Simulation summary

We ran PBEsol on zinc diffusion along the (10-13)[1-210] symmetric tilt grain boundary in hexagonal close-packed ruthenium (remark: the same calculation in r2SCAN missed its lab check) and found that its energy of the substitutional Zn above the most stable state of Zn there is 0.00 eV and its energy of the pair of substitutional Zn and a vacancy on Ru sites above the most stable state of Zn there is 1.97 eV.

When diffusion of Zn along the Cu(111)–α-Al2O3(0001) coincidence boundary, Al2O3 being Al-terminated (13:4 surface unit cells, twist angle 13.9°, in-plane strain in Al2O3 of -4.2% and -4.2%) is calculated with r2SCAN (remark: this method missed its lab check; an idealized interface; the cell's two interfaces act on each other across the thin layer), the energy of the substitutional Zn above the most stable state of Zn there is 0.00 eV.

We ran r2SCAN on diffusive transport of zinc along the Cu(111)/TiN(111) coincidence interface (TiN terminated by N) (4:3 surface unit cells, twist angle 30°, in-plane strain in TiN of -2.4% and -2.4%) (remark: this method missed its lab check; an idealized interface) and found that its energy of the substitutional Zn above the most stable state of Zn there is 0.00 eV and its energy of the pair of substitutional Zn and a vacancy on Cu sites above the most stable state of Zn there is 0.18 eV.

When Zn diffusion along the Σ13 (320)[001] symmetric tilt grain boundary in fcc Cu is calculated with RPBE (remark: the same calculation in r2SCAN missed its lab check), the energy of the substitutional Zn above the most stable state of Zn there is 0.00 eV, the energy of the pair of substitutional Zn and a vacancy on Cu sites above the most stable state of Zn there is 0.18 eV and the energy of the Zn interstitial or interstitialcy above the most stable state of Zn there is 0.25 eV.